{"formula": "β-Si3N4(0001) with 6.0 F and 6.0 NH per nm²", "case": "recoil ejection of NH from the surface, kick 50° from the outward normal at a random open azimuth to the group NH as a whole, which has 2 N-Si bonds to the surface and whose N lies 1.32 Å below the highest atom, 1.50 nm² cell at 0 K", "xc": "r²SCAN", "mean length of its N-Si bonds to the surface (before the kick) [Å]": 1.70, "N-H bond length within the group (before the kick) [Å]": 1.02, "pre-recoil total Bader charge of the fragment [e]": -1.51, "pre-kick Bader charge of the kicked N [e]": -1.98, "average Bader charge on the bonded Si neighbours prior to recoil [e]": 3.10}